trigonal Ba2CuO2Se2Zn (P3m1) | r²SCAN | vibrational free energy (50 K) 32 meV/atom | vibrational free energy (100 K) 27 meV/atom | vibrational free energy (200 K) 5 meV/atom | vibrational free energy (298 K) -27 meV/atom | vibrational free energy (600 K) -169 meV/atom | vibrational free energy (1000 K) -415 meV/atom